First-principles data

- FLa₄O₃SbSe (space group P2, #3): DFT-r2SCAN shear modulus μ 33 GPa, elastic modulus 87 GPa
- AgLa₂Sn₃ (space group P3m1, #156): DFT-r2SCAN shear modulus μ 24 GPa, elastic modulus 63 GPa
- PdSSe (space group P2₁2₁2₁, #19): r2SCAN+rVV10 shear modulus μ 24 GPa, elastic modulus 62 GPa
- Na2TlBi (space group Fm-3m): r2SCAN+rVV10 shear modulus μ 21 GPa, elastic modulus 50 GPa